First-principles data

Task: estimate the GGA-PBEsol result for RbMnSb (P4/nmm) (-1.5% biaxial strain in the (001) plane).
Answer: magnetic moment 0.00 μB per atom

Task: estimate the vdW-DF2 result for CuSbS2 (copper antimony disulfide) (R3m) (at 8 GPa) (remark: doubtful: it relaxed to a cell whose proportions differ from the given one's by over 8%).
Answer: density of states within about 0.2 eV of the Fermi energy 0.537 states/eV per atom and Fermi-surface average of v_F 4.219 10⁵ m/s

Q: What does HSE06@PBE give for MgHf2O5 (Cmcm)?
A: The calculated band gap is 6.54 eV.

Q: What does SevenNet-l3i5 (machine-learned potential) give for ordered Cu2Sn0.5Si0.5O4 (F-43m)?
A: The heat of formation is -1.06 eV atom⁻¹.

Task: estimate the GGA-PBEsol result for ordered YIn1.5Al0.5N3 (Cm).
Answer: mean atomic volume 12.6 A^3/atom

Task: estimate the SevenNet-0 (machine-learned potential) result for NaLiNb2O6 (R32).
Answer: mean atomic volume 11.8 A^3/atom

Task: estimate the WC result for Al2BN3 (P3m1).
Answer: directionally averaged hole effective mass (harmonic mean) 0.813 mₑ

Q: What does GGA-PBEsol give for In3Cu5O4 (Pm)?
A: The shortest bond length from O to its first coordination sphere is 1.816 Å and the distance from O to its farthest first-shell neighbor is 1.938 Å.